According to r²SCAN on r²SCAN+rVV10 geometries, a substrate-free (01-11) slab of 6 cation planes cut from hexagonal La2O3 (space group P-3m1) (indexed on a 3.9 × 3.9 × 6.1 Å cell, 2×1 cell, with 8 H2O taken up on each face per 55 Å² cell) (remark: not checked against measurements) has an energy relative to the bulk hexagonal (P-3m1) phase and free H2O at 0 K of -404.2 meV per cation.